Calculated properties

Ag<sub>3</sub>Sc<sub>3</sub>ZrS<sub>8</sub> in R-3m, #166, electrons | HSE06 + spin-orbit coupling | thermoelectric power at 900 K and a carrier density of 1e+18 cm⁻³: -785 μV/K | thermoelectric power at 900 K and a carrier density of 1e+19 cm⁻³: -586 μV/K | thermoelectric power at 900 K and a carrier density of 1e+20 cm⁻³: -389 μV/K | thermoelectric power at 900 K and a carrier density of 1e+21 cm⁻³: -200 μV/K
thallium(I) carbonate in C2/m, #12, electrons | r2SCAN + spin-orbit coupling | thermoelectric power at 900 K and a carrier density of 1e+18 cm⁻³: -667 μV/K | thermoelectric power at 900 K and a carrier density of 1e+19 cm⁻³: -470 μV/K | thermoelectric power at 900 K and a carrier density of 1e+20 cm⁻³: -278 μV/K | thermoelectric power at 900 K and a carrier density of 1e+21 cm⁻³: -124 μV/K
chalcopyrite cadmium silicon arsenide, holes | HSE06 + spin-orbit coupling | thermoelectric power at 900 K and a carrier density of 1e+18 cm⁻³: 638 μV/K | thermoelectric power at 900 K and a carrier density of 1e+19 cm⁻³: 442 μV/K | thermoelectric power at 900 K and a carrier density of 1e+20 cm⁻³: 265 μV/K | thermoelectric power at 900 K and a carrier density of 1e+21 cm⁻³: 126 μV/K
olivine-type CaYGaO<sub>4</sub>, holes | HSE06 + spin-orbit coupling | thermoelectric power at 900 K and a carrier density of 1e+18 cm⁻³: 827 μV/K | thermoelectric power at 900 K and a carrier density of 1e+19 cm⁻³: 629 μV/K | thermoelectric power at 900 K and a carrier density of 1e+20 cm⁻³: 430 μV/K | thermoelectric power at 900 K and a carrier density of 1e+21 cm⁻³: 233 μV/K